Calculated properties

O2SeY2 (space group P-3m1) by hybrid DFT (HSE06) → calculated minimum direct band gap 3.40 eV, calculated band gap with SOC 3.04 eV
Cr2O8Ti (space group C2/m) by hybrid DFT (HSE06) → calculated minimum direct band gap 2.80 eV
S3Sr2Zn (space group Pnma) by hybrid DFT (HSE06) → calculated minimum direct band gap 3.38 eV, calculated band gap with SOC 3.36 eV, density 3.93 g cm⁻³, E_compound − E_competing phases 43 meV/atom
K2PbO2 (space group P-1) by hybrid DFT (HSE06) → calculated minimum direct band gap 2.73 eV, calculated band gap with SOC 2.72 eV
O3RbTa (space group R3m) by hybrid DFT (HSE06) → calculated minimum direct band gap 4.66 eV, calculated band gap with SOC 3.91 eV, density 7.88 g cm⁻³, E_compound − E_competing phases 59 meV/atom
AgMgCdAlTe4 (space group I-4) by HSE06+D3 → calculated minimum direct band gap 2.21 eV, calculated band gap with SOC 1.95 eV, density 5.25 g cm⁻³, E_compound − E_competing phases 26 meV/atom
LaNa2NbO5 (space group P4/nmm) by hybrid DFT (HSE06) → calculated minimum direct band gap 4.67 eV
B2MoS4 (space group P-6) by hybrid DFT (HSE06) → calculated minimum direct band gap 2.22 eV, calculated band gap with SOC 2.08 eV
CaLi4N6Si2Sr2 (space group Cm) by hybrid DFT (HSE06) → calculated minimum direct band gap 3.89 eV, calculated band gap with SOC 3.77 eV
HgBeSe2 (space group I-42d) by hybrid DFT (HSE06) → calculated minimum direct band gap 1.86 eV, calculated band gap with SOC 1.76 eV
CsBa2W2ReO12 (space group P-1) by hybrid DFT (HSE06) → calculated minimum direct band gap 4.80 eV
Ba3O4Sn (space group Pmn21) by hybrid DFT (HSE06) → calculated minimum direct band gap 3.60 eV, calculated band gap with SOC 2.90 eV, density 6.11 g cm⁻³, E_compound − E_competing phases 75 meV/atom